Task: estimate the rev-vdW-DF2 result for a substitutional As impurity at the Se site (site 4 of 4) in WTaSe4 [P-3m1] (1 in 24).
Answer: substitutional energy 1.66 eV

Task: estimate the DFT-LDA result for a substitutional Ga impurity at the Zn site (site 2 of 2) in Zn2HgCd2S5 [R3m] (1 in 8) (remark: doubtful: it includes the strain energy of another functional's geometry).
Answer: substitutional energy 1.04 eV

Q: What does GGA-PBEsol give for a substitutional Sn impurity at the Sb site (next to 2 Al and 2 Ga) in AlGa3Sb4 [Pmm2] (1 in 16) (remark: doubtful)?
A: The substitutional energy is 0.65 eV.

Task: estimate the MACE-MPA-0 (machine-learned potential) result for a substitutional Ge impurity at the N site (site 2 of 2) in β-Si3N4 [P6_3/m] (1 in 16).
Answer: substitutional energy 7.06 eV

Q: What does DFT-LDA give for a substitutional Al impurity at the Y site in GaScY2N4 [R-3m] (1 in 8) (remark: doubtful: it includes the strain energy of another functional's geometry)?
A: The substitutional energy is 1.74 eV.

Q: What does DFT-LDA give for a substitutional Cd impurity at the Ga site in Ga3InSb4 [P-43m] (1 in 12) (remark: doubtful: it includes the strain energy of another functional's geometry)?
A: The substitutional energy is 0.44 eV.

Q: What does PET-OMat-S (machine-learned potential) give for Sn substituting for In in Y3InN4 [I4/mmm] (1 in 4)?
A: The substitutional energy is 0.37 eV.

Task: estimate the MACE-MPA-0 (machine-learned potential) result for a substitutional N impurity at the S site in SnNbS2Se2 [P2/m] (1 in 8) (remark: doubtful: it includes the strain energy of another functional's geometry).
Answer: substitutional energy 1.07 eV

Q: What does rVV10 give for a substitutional Co impurity at the Cr site in NbCrS4 [P-6m2] (1 in 4) (remark: doubtful: the cells may be in different spin or electronic states, so their differences needn't come from the stated change)?
A: The substitutional energy is 1.59 eV.

Q: What does SevenNet-0 (machine-learned potential) give for a substitutional Lu impurity at the Sc site in C15 Ni2Sc (1 in 8)?
A: The substitutional energy is 0.06 eV.

Q: What does GGA-PBEsol give for a substitutional Li impurity at the Mg site in GaLaMg [P31m] (1 in 9)?
A: The substitutional energy is 0.16 eV.

Q: What does SevenNet-0 (machine-learned potential) give for a substitutional Bi impurity at the Si site in 2H-SiC (1 in 18)?
A: The substitutional energy is 4.95 eV.

Q: What does GGA-PBEsol give for a substitutional C impurity at the N site in In3ScN4 [P-43m] (1 in 16)?
A: The substitutional energy is 3.69 eV.

Q: What does GGA-PBEsol give for a substitutional Zn impurity at the Al site in CuAl [R-3m] (1 in 16)?
A: The substitutional energy is 0.16 eV.

Task: estimate the DFT-LDA result for a substitutional P impurity at the Te site (site 2 of 3) in tsumoite (BiTe) (1 in 18) (remark: doubtful).
Answer: substitutional energy 1.20 eV

Task: estimate the r2SCAN meta-GGA result for a substitutional Ga impurity at the Si site (8-fold site) in CuZrSi2 [P4/nmm] (1 in 16).
Answer: substitutional energy 0.36 eV

Task: estimate the GGA-PBEsol result for a substitutional Ga impurity at the Ge site in thortveitite-type In2Ge2O7 (1 in 6).
Answer: substitutional energy 2.05 eV

Task: estimate the GGA-PBEsol result for Sr substituting for K (16-fold site) in K3LiGe4 [Pnma] (1 in 12).
Answer: substitutional energy 0.12 eV

Q: What does GGA-PBE give for a substitutional P impurity at the Te site in Na2Te [Pnma] (1 in 8)?
A: The substitutional energy is 2.65 eV.

Q: What does PBE+D3 give for a substitutional Ga impurity at the Si site in La2Si3O9 [P6_3/m] (1 in 6) (remark: doubtful: it includes the strain energy of another functional's geometry)?
A: The substitutional energy is 5.06 eV.

Q: What does SevenNet-l3i5 (machine-learned potential) give for P substituting for S (site 2 of 7) in W4S7Te [P3m1] (1 in 21) (remark: doubtful: it includes the strain energy of another functional's geometry)?
A: The substitutional energy is 1.16 eV.

Task: estimate the GGA-PBEsol result for a substitutional Ga impurity at the Al site (next to 9 Al and 2 Ru) in Al12CuRu [Amm2] (1 in 48).
Answer: substitutional energy 0.19 eV

Task: estimate the r2SCAN+D3(BJ) result for a substitutional Ga impurity at the Al site (next to 8 Al, 1 Nb and 3 Ti) in Al6NbTi [C2/m] (1 in 18).
Answer: substitutional energy 0.04 eV

Task: estimate the GGA-PBEsol result for a substitutional La impurity at the Sc site in TaScO4 [Pnc2] (1 in 4).
Answer: substitutional energy 0.75 eV